Simulation summary

With r2SCAN+rVV10, we obtain for a free-standing (010) film of 6 cation layers cut from polar orthorhombic (Pca21) ZrO2 (polar axis c, bare) (remark: not checked against measurements) an interlayer spacing between cation layers 1 and 2 (numbered from the surface, averaged over both faces) of 2.276 angstrom, an interlayer spacing between cation layers 2 and 3 (numbered from the surface, averaged over both faces) of 2.713 angstrom and an interlayer spacing between cation layers 3 and 4 (numbered from the surface, averaged over both faces) of 2.340 angstrom. Calculations on a free-standing (110) film of 8 cation layers cut from monoclinic (P21/c) HfO2 (with 3 NH3 taken up on each face per 38 Å² cell) with r2SCAN+rVV10 (remark: not checked against measurements) yield an interlayer spacing between cation layers 1 and 2 (numbered from the surface, averaged over both faces) of 1.431 angstrom, an interlayer spacing between cation layers 2 and 3 (numbered from the surface, averaged over both faces) of 2.140 angstrom, an interlayer spacing between cation layers 3 and 4 (numbered from the surface, averaged over both faces) of 1.485 angstrom and an interlayer spacing between cation layers 4 and 5 (numbered from the surface, averaged over both faces) of 2.117 angstrom.